Simulation summary

Within PBEsol on rescaled r2SCAN geometries, cleavage through a sheet of Cu on Mo sites in the (001) plane of MoSi2 (space group I4/mmm) (C11b structure, 2.44 Cu per nm² or 1 per 4 primitive cells of the plane, neutral cell, cut between atomic planes 1.33 Å apart, with Si outermost on both sides) (remark: not checked against measurements) is found to have a change in relaxed cleavage energy per copper atom (energy of segregation from the crystal to the cleaved surface, negative means embrittlement) of -2.06 eV, a relative change in relaxed cleavage energy compared with the pristine crystal of -15.4 % and a relaxed work of separation W_sep (both surfaces combined) of 4.46 J m⁻².